Computed values

At the MS-B86bl level, the (010) surface of Ag3SF2 in Immm, no. 71 (4.9 Å thick film) (remark: doubtful: it includes the strain energy of another functional's geometry) shows a surface formation energy of 0.17 J/m². According to PET-MAD-S 1.6 (machine-learned potential), the (10-10) surface of scandium gallium aluminum oxide (ScGaAl2O6) in P-3m1, no. 164 (8.2 Å thick film) has a surface formation energy of 1.31 J/m². According to DFT (r2SCAN), the (010) surface of indium aluminum fluoride (In2AlF6) in C2/m, no. 12 (10.8 Å thick film) has a surface formation energy of 0.27 J/m². At the DFT (LDA) level, the (11-20) surface of ordered Sn0.8Ge0.2Te in R-3m, no. 166 (8.8 Å thick film) (remark: doubtful: it includes the strain energy of another functional's geometry) shows a surface formation energy of 0.40 J/m². According to hybrid DFT (HSE06), the (0001) surface of Nb4W3 in R-3m (19.4 Å film) (remark: doubtful: it includes the strain energy of another functional's geometry) has a surface formation energy of 3.39 J/m². At the HISS+SOC level, the (100) surface of yttrium iridium silicide (Y2IrSi2) in P4/mbm, no. 127 (12.9 Å thick film) (remark: doubtful: it includes the strain energy of another functional's geometry) shows a surface formation energy of 1.75 J/m². At the DFT (r2SCAN) level, the (110) surface of Mg-Ti-Mo compound MgTi2Mo in P4/mmm, no. 123 (11.4 Å thick film) shows a surface formation energy of 1.91 J/m². According to hybrid DFT (HSE06), the (001) surface of Sb5Se8 in F-43m (11.7 Å film) (remark: doubtful: it includes the strain energy of another functional's geometry) has a surface formation energy of 0.08 J/m². According to SOGGA, the (001) surface of Ca4PdIn in C2/c (5.6 Å film) (remark: doubtful: it includes the strain energy of another functional's geometry) has a surface formation energy of 0.66 J/m². According to r2SCAN+rVV10, the (101) surface of Ti-Mo-Co compound Ti3MoCo2 in P4/mmm, no. 123 (11.4 Å thick film) has a surface formation energy of 2.97 J/m². According to DFT (r2SCAN), the (010) surface of zirconium titanium telluride (ZrTiTe3) in P21/m, no. 11 (7.6 Å thick film) has a surface formation energy of 0.64 J/m². According to MACE-MPA-0 (machine-learned potential), the (100) surface of zinc vanadium oxide (ZnVO3) in Pnma, no. 62 (10.2 Å thick film) has a surface formation energy of 0.72 J/m². According to optPBE-vdW, the (010) surface of Zn4CdS2Te3 in Cm, no. 8 (8.3 Å thick film) (remark: doubtful: it includes the strain energy of another functional's geometry) has a surface formation energy of 0.37 J/m². According to DFT (r2SCAN), the (100) surface of Hg2SnSiAs4 in I-4 (12.0 Å film) has a surface formation energy of 0.54 J/m². According to MACE-MPA-0 (machine-learned potential), the (001) surface of BaSr2Pd in Cmcm (20.7 Å film) has a surface formation energy of 0.24 J/m². At the r2SCAN+D3(BJ)-ATM+SOC level, the (010) surface of Cd3S2Te in Imm2, no. 44 (6.4 Å thick film) (remark: doubtful: it includes the strain energy of another functional's geometry) shows a surface formation energy of 0.56 J/m².